With r2SCAN, we obtain for antipolar orthorhombic (Pbca) ZrO₂ doped with 12.5 cat.% Tm, charge-compensated by oxygen vacancies on 3.12% of the O sites (fully relaxed, single Zr₂₈Tm₄O₆₂ SQS) (remark: not checked against measurements) a shortest edge of the pseudocubic cell of 5.099 Å, a middle edge of the pseudocubic cell of 5.145 Å and a longest edge of the pseudocubic cell of 5.267 Å.

Calculations on zinc-doped ZrO₂ in the polar Pca2_1 phase, Zn on 3.12% of cation sites with compensating V_O on 1.56% of O sites (in-plane cell vectors of the polar phase's (001) plane scaled by -2% biaxial strain, own orientation of lowest energy, one special quasi-random Zr₃₁ZnO₆₃ cell) with r2SCAN (remark: not checked against measurements) yield a shortest edge of the pseudocubic cell of 4.968 Å, a middle edge of the pseudocubic cell of 5.174 Å and a longest edge of the pseudocubic cell of 5.302 Å.